First-principles data

We ran r2SCAN+rVV10 on tetrakis(ethylmethylamido)hafnium adsorbed on Ru(0001) at full monolayer H* coverage on fcc sites (lateral cell area: 1.01 nm²) (remark: crowded by its periodic images) and found that its closest H···Ru contact, H of the molecule to Ru of the surface is 2.87 angstrom and its Bader charge of the adsorbate is 0.12 e.

We ran r2SCAN+rVV10 on H2 adsorbed on amorphous Si3N4 with 4.3 NH2 and 4.3 NH per nm², carrying the product of N-H* + Ru(dmpd)2 → N-Ru(dmpd)* + Hdmpd (lateral cell area: 1.16 nm²) (remark: one patch of a glass that a learned potential made; the precursor's own reaction is doubtful; the slab has a lower form) and found that its closest H···Ru contact, H of the molecule to Ru of the surface is 1.79 angstrom, its largest adsorption-induced H–H bond stretch in the molecule is 13 % and its Bader charge of the adsorbate is -0.04 e.

We ran r2SCAN+rVV10 on H2 adsorbed on amorphous MoO3 with 4.1 OH per nm² (a model of molybdenum's native oxide), carrying the product of Ru(PhEt)(Et-chd) → Ru(PhEt)* + Et-chd (lateral cell area: 1.46 nm²) (remark: a structure isn't fully relaxed; includes a rearrangement of the surface; its electronic state is in doubt; one patch of a glass that a learned potential made; the precursor's own reaction is doubtful) and found that its closest H···Ru contact, H of the molecule to Ru of the surface is 1.69 angstrom, its largest adsorption-induced H–H bond stretch in the molecule is 16 % and its Bader charge of the adsorbate is 0.08 e.

When H2 adsorbed on Cu2O(100) with 5.6 bridging OH per nm² (a model of copper's native oxide), carrying the product of O-H* + Ru(dmpd)2 → O-Ru(dmpd)* + Hdmpd (1.43 nm² cell) is calculated with r2SCAN+rVV10 (remark: a bond of the adsorbed molecule is much longer than in the gas; the precursor's own reaction is doubtful; the reference surface relaxed to a lower form), the closest H···Ru contact, H of the molecule to Ru of the surface is 1.65 angstrom, the largest adsorption-induced H–H bond stretch in the molecule is 29 % and the Bader charge of the adsorbate is -0.09 e.

We ran r2SCAN+rVV10 on H2 adsorbed on hydroxylated monoclinic ZrO2(-111), with 4.5 bridging OH per nm², carrying the product of O-H* + Ru(dmpd)2 → O-Ru(dmpd)* + Hdmpd (lateral cell area: 1.33 nm²) (remark: includes a rearrangement of the surface; the precursor's own reaction is doubtful) and found that its closest H···Ru contact, H of the molecule to Ru of the surface is 1.73 angstrom, its largest adsorption-induced H–H bond stretch in the molecule is 18 % and its Bader charge of the adsorbate is -0.06 e.

We ran r2SCAN+rVV10 on H2 adsorbed on amorphous HfO2 with 6.7 OH per nm², carrying the product of O-H* + Ru(dmpd)2 → O-Ru(dmpd)* + Hdmpd (1.19 nm² cell) (remark: one patch of a glass that a learned potential made; the precursor's own reaction is doubtful) and found that its closest H···Ru contact, H of the molecule to Ru of the surface is 1.77 angstrom, its largest adsorption-induced H–H bond stretch in the molecule is 14 % and its Bader charge of the adsorbate is -0.05 e.

When H2 adsorbed on Ru(EtCp)(dmpd)-exposed amorphous Al₂O₃ (7.2 OH·nm⁻²) carrying O-Ru(EtCp)* from reaction with O-H*, with Hdmpd released (lateral cell area: 1.11 nm²) is calculated with r2SCAN+rVV10 (remark: a bond of the adsorbed molecule is much longer than in the gas; one patch of a glass that a learned potential made; the slab has a lower form), the closest H···Ru contact, H of the molecule to Ru of the surface is 1.68 angstrom, the largest adsorption-induced H–H bond stretch in the molecule is 21 % and the Bader charge of the adsorbate is -0.05 e.